Simulation summary

At the DFT-r2SCAN level, In4Al2N4AsP in Cm (+3% uniaxial strain along [010]) shows a longest As bond length in the first coordination shell of 2.579 angstrom and a ⟨ε_⊥⟩ of -0.902 %.
According to DFT-PBE, InGaAl8As10 in Cm (+1% biaxial strain in the (100) plane) has a longest As bond length in the first coordination shell of 2.654 angstrom and an ε_zz (z normal to the (100) plane) of -0.557 %.
At the DFT-PBE level, AlInAsP in Pmm2 (-1% uniaxial strain along [100]) shows a longest As bond length in the first coordination shell of 2.629 angstrom and a ⟨ε_⊥⟩ of 0.257 %.
At the DFT-r2SCAN level, Nb₂AsP in Pc (-1.5% uniaxial strain along [100]) shows a longest As bond length in the first coordination shell of 2.610 angstrom and a ⟨ε_⊥⟩ of 0.339 %.
According to DFT-PBE, ZrAs₂ in Pnma (+4.5% biaxial strain in the (100) plane) has a longest As bond length in the first coordination shell of 3.160 angstrom and an ε_zz (z normal to the (100) plane) of -3.084 %.
At the DFT-PBE level, ZnSnPAs in Pmm2 (+1% uniaxial strain along [010]) shows a longest As bond length in the first coordination shell of 2.645 angstrom and a ⟨ε_⊥⟩ of -0.246 %.
According to DFT-PBEsol, AlGa₂As₃ in Imm2 (-0.8% uniaxial strain along [010]) has a longest As bond length in the first coordination shell of 2.465 angstrom and a ⟨ε_⊥⟩ of 0.194 %.
According to DFT-PBEsol, westerveldite (FeAs) (-1.6% biaxial strain in the (001) plane) has a longest As bond length in the first coordination shell of 2.466 angstrom and an ε_zz (z normal to the (001) plane) of 1.363 %.
According to DFT-PBEsol, Co₆AsP in C2 (-1.5% biaxial strain in the (010) plane) has a longest As bond length in the first coordination shell of 2.432 angstrom and an ε_zz (z normal to the (010) plane) of 1.784 %.
According to DFT-PBEsol, Ga₅P₂As₂Sb in Cm (-3% biaxial strain in the (001) plane) has a longest As bond length in the first coordination shell of 2.445 angstrom and an ε_zz (z normal to the (001) plane) of 2.260 %.
According to DFT-r2SCAN, β-NiAs₂ has a longest As bond length in the first coordination shell of 2.457 angstrom.
According to DFT-PBE, Mn₂PAs in Pmc2₁ has a longest As bond length in the first coordination shell of 2.449 angstrom.